## cubic Ce3ON3 (space group I-43m)
r²SCAN results
bulk elastic modulus: 82 GPa

## monoclinic K2Hf3Pd9As3P4 (space group P21/m)
r²SCAN+rVV10 results
bulk elastic modulus: 118 GPa

## cubic Dy5Lu3Ir2Ga2 (space group F-43m)
r²SCAN results
bulk elastic modulus: 73 GPa

## cubic Rb7LiSi8 (space group Pa-3)
r²SCAN results
bulk elastic modulus: 17 GPa

## Gd8IrTa7O32 (space group C2)
r²SCAN results
bulk elastic modulus: 157 GPa

## tetragonal W24Mo3TcGeAs (space group P4mm)
r²SCAN results
bulk elastic modulus: 271 GPa

## hexagonal SrY4Si3O13 (space group P-6)
r²SCAN results
bulk elastic modulus: 142 GPa

## HfZrOs2Ir2Al2 (space group P-4m2)
r²SCAN results
bulk elastic modulus: 238 GPa

## tetragonal Sr4NiPd3B4N4 (space group P-42m)
r²SCAN results
bulk elastic modulus: 111 GPa

## monoclinic Hf17Ge18 (space group P21)
r²SCAN results
bulk elastic modulus: 128 GPa

## rhombohedral CdNiPt3O8 (space group R-3m)
r²SCAN+U results
bulk elastic modulus: 109 GPa

## CuZn2Ta2N5 (space group Cmc21)
r²SCAN results
bulk elastic modulus: 153 GPa